Simulation summary

Crystal & Space group & Case & Method & Remark & Substitutional energy [eV] \\
\hline
La2ZnPtO6 & P21/c & Se substituting for O (site 3 of 3), 1 in 24 & HSE06 hybrid DFT & - & 4.13 \\
Hf3 Mg1 Pd12 & P4/mmm & Co_Pd defect (site 1 of 5), substitution level 1/24 & r2SCAN meta-GGA & - & 0.78 \\
A15 Mo3Si & - & Sr_Mo defect, substitution level 1/24 & DFT-LDA & doubtful: it includes the strain energy of another functional's geometry & 4.60 \\
Ge2 S1 Sn4 Te5 & P3m1 & Sb_Te defect (site 5 of 5), substitution level 1/20 & r2SCAN meta-GGA & - & 0.45 \\
CdGeO3 perovskite & Pnma & Bi substituting for Ge, 1 in 8 & DFT (PBEsol) & - & 3.08 \\
Al1 Au4 Ga3 La2 & C222 & Pd_Au defect (site 2 of 3), substitution level 1/12 & DFT (PBEsol) & - & -0.27 \\
In2 Rh2 Sn1 & P4/mbm & Ge_Sn defect, substitution level 1/6 & r2SCAN meta-GGA & - & 0.17 \\
A15 Nb3Pt & Pm-3n & Al_Pt defect, substitution level 1/8 & vdW-DF2 & doubtful: it includes the strain energy of another functional's geometry & -0.01 \\
6H-SiC & P63mc & Se_Si defect (site 3 of 3), substitution level 1/24 & MACE-MPA-0 (machine-learned potential) & - & 4.66 \\
Bi1 N1 O5 Sr1 & P1 & Sb_Bi defect, substitution level 1/4 & r2SCAN+D3(BJ)-ATM & - & -0.40 \\
C1 La1 Zn1 & C2/m & Ni_Zn defect, substitution level 1/8 & r2SCAN+rVV10 & - & 0.40 \\
Cl2 Ti1 & Fmm2 & Nb_Ti defect, substitution level 1/12 & DFT-LDA & doubtful: it includes the strain energy of another functional's geometry & 2.01 \\
chalcopyrite CdSnAs2 & - & Cu_Cd defect, substitution level 1/8 & vdW-DF-cx & doubtful: it includes the strain energy of another functional's geometry & 0.64 \\
Cu3PSe4 & Pmn21 & Pb substituting for Cu (site 1 of 2), 1 in 12 & r2SCAN+rVV10 & - & 0.82 \\
Cl1 Hg1 I2 & P1 & Se_I defect (site 3 of 4), substitution level 1/16 & DFT-LDA & doubtful: it includes the strain energy of another functional's geometry & 1.35 \\
B4 Fe1 & P63/mmc & O_B defect (7-fold site), substitution level 1/32 & DFT (PBEsol) & - & 1.67 \\
rock salt SnTe & - & Tl_Sn defect, substitution level 1/16 & HSE06 hybrid DFT & doubtful: it includes the strain energy of another functional's geometry & -0.20 \\
Cu3 K1 Na2 P2 & R-3m & Ag_Cu defect, substitution level 1/12 & MACE-MPA-0 (machine-learned potential) & - & 0.18 \\
cubic antiperovskite Ca3SiO & - & Bi_Si defect, substitution level 1/7 & BEEF-vdW & doubtful: it includes the strain energy of another functional's geometry & -0.54 \\
Ca2Cu4SiGe & P-3m1 & Li substituting for Cu (next to 3 Cu and 3 Si), 1 in 16 & r2SCAN meta-GGA & - & 0.06 \\
As2 Ba1 O8 Zr1 & C2/m & Sn_As defect, substitution level 1/8 & DFT-LDA & doubtful: it includes the strain energy of another functional's geometry & 2.00 \\
As1 Ga2 In2 P3 & Pm & Ge_In defect (site 1 of 4), substitution level 1/8 & DFT (PBEsol) & - & 0.97 \\
Ag1 Ca2 Pd2 & C2/m & Cd_Ag defect, substitution level 1/6 & HSE06 hybrid DFT & doubtful: it includes the strain energy of another functional's geometry & -0.37 \\
Cr2 Nb1 W1 & P4/mmm & Mo_W defect, substitution level 1/8 & HSE06 hybrid DFT & - & 0.11 \\